compound; symmetry; case; theory; result
LiFeVO4; Pnma; (010) surface; the study of adsorption in BEEF-vdW (on RPBE's structures); spread of the adsorption energy of H over BEEF-vdW's ensemble 0.12 eV
tetragonal Ac2O2Te; I4/mmm, No. 139; -; DFT (r2SCAN); volume 25 Å³/atom